DFT (r2SCAN) predicts that Ti6ZnGa2 (C2/m) has a size of the Ga NMR quadrupolar coupling C$_{Q}$ of 32.3 MHz and a highest pure quadrupole resonance frequency of gallium of 17.1 MHz.
DFT (r2SCAN) predicts that Sc$_{2}$Ru$_{2}$Ga (Immm) has a size of the Ru NMR quadrupolar coupling C$_{Q}$ of 101 MHz, a highest pure quadrupole resonance frequency of ruthenium of 29.9 MHz, a principal component of the electric field gradient at the gallium site of 14.2 ×10²¹ V/m², an EFG asymmetry parameter η at the Ga site of 0.61, a size of the Ga NMR quadrupolar coupling C$_{Q}$ of 58.6 MHz and a highest pure quadrupole resonance frequency of gallium of 31.1 MHz.
DFT (r2SCAN) gives CaNi2Si3 (Cmcm) a size of the Ni NMR quadrupolar coupling C$_{Q}$ of 10.7 MHz and a highest pure quadrupole resonance frequency of nickel of 5.56 MHz.
r2SCAN+rVV10 gives C$_{12}$H$_{15}$NO$_{8}$S (P2$_{1}$) a size of the S NMR quadrupolar coupling C$_{Q}$ of 13.1 MHz and a highest pure quadrupole resonance frequency of sulfur of 6.62 MHz.
r2SCAN+rVV10 gives Cs$_{2}$NiSb$_{2}$ (Cmcm) a size of the Sb NMR quadrupolar coupling C$_{Q}$ of 361 MHz and a highest pure quadrupole resonance frequency of antimony of 108 MHz.
DFT (r2SCAN) predicts that La$_{2}$IrIn (P4/mmm) has a size of the In NMR quadrupolar coupling C$_{Q}$ of 232 MHz and a highest pure quadrupole resonance frequency of indium of 38.7 MHz.
r2SCAN+U predicts that BaMgNiF$_{6}$ (P$\bar{3}$1c) has a size of the Mg NMR quadrupolar coupling C$_{Q}$ of 0.770 MHz, a highest pure quadrupole resonance frequency of magnesium of 0.231 MHz, a principal component of the electric field gradient at the nickel site of 0.54 ×10²¹ V/m², an EFG asymmetry parameter η at the Ni site of 0.00, a size of the Ni NMR quadrupolar coupling C$_{Q}$ of 2.12 MHz and a highest pure quadrupole resonance frequency of nickel of 1.06 MHz.
DFT (r2SCAN) predicts that Pb5V3O12Cl (P63/m) has a size of the Cl NMR quadrupolar coupling C$_{Q}$ of 0.209 MHz and a highest pure quadrupole resonance frequency of chlorine of 0.104 MHz.
DFT (r2SCAN) gives ZrCo$_{2}$Cu (P4/mmm) a size of the Co NMR quadrupolar coupling C$_{Q}$ of 29.9 MHz, a highest pure quadrupole resonance frequency of cobalt of 6.41 MHz, a principal component of the electric field gradient at the copper site of -1.11 ×10²¹ V/m², an EFG asymmetry parameter η at the Cu site of 0.00, a size of the Cu NMR quadrupolar coupling C$_{Q}$ of 5.89 MHz and a highest pure quadrupole resonance frequency of copper of 2.95 MHz.
r2SCAN+U gives LiVO(PO$_{4}$)·2H$_{2}$O (Cmce) a size of the V NMR quadrupolar coupling C$_{Q}$ of 10.3 MHz, a highest pure quadrupole resonance frequency of vanadium of 2.22 MHz, a principal component of the electric field gradient at the phosphorus site of 0.65 ×10²¹ V/m² and an EFG asymmetry parameter η at the P site of 0.99.
DFT (r2SCAN) predicts that Hf3Pd4Al (P4/mmm) has a size of the Al NMR quadrupolar coupling C$_{Q}$ of 5.59 MHz and a highest pure quadrupole resonance frequency of aluminum of 1.68 MHz.
DFT (r2SCAN) predicts that ScPt5Ge (P4/mmm) has a size of the Ge NMR quadrupolar coupling C$_{Q}$ of 10.1 MHz and a highest pure quadrupole resonance frequency of germanium of 1.69 MHz.